orthorhombic KMnFeF7 in Imma, no. 74 by r2SCAN+U -> largest atomic moment 4.09 μB, magnetisation 0.08 T, lead of parallel spins over the best other order -57.8 meV per magnetic atom
tetragonal Li3TaS4 in I-42m, no. 121 by HSE06 -> calculated least direct gap 4.00 eV
rhombohedral ScCrO3 in R3c, no. 161 by r2SCAN -> volume 10.5 Å³ per atom
tetragonal Y4MgNi2BiF in I4/mcm, no. 140 by r2SCAN -> density 6.10 g/cm³, cohesive energy 4.49 eV/atom, states at Fermi level 0.751 per eV per atom
Cs2AuAs in Fm-3m by PBE -> volume 42.7 Å³ per atom
orthorhombic MgMnCl4 in Fdd2, no. 43 by r2SCAN+U -> calculated least direct gap 4.65 eV
TlLu6Sc5O18 in P21/c by HSE06 -> volume 12.2 Å³ per atom
tetragonal MgBeF4 in I41/amd, no. 141 by HSE06 -> magnetic moment 0.00 μB per atom
triclinic Os3Ga2Ge3 in P-1, no. 2 by r2SCAN -> calculated band gap 0.29 eV
SbAsBr5F3 in P1 by r2SCAN+rVV10 -> magnetic moment 0.00 μB per atom
tetragonal Be2AlB2 in I4/mmm, no. 139 by r2SCAN -> volume 8.2 Å³ per atom
Y3CrAl3Ge2 in P-62m by PBE -> formation energy -0.60 eV per atom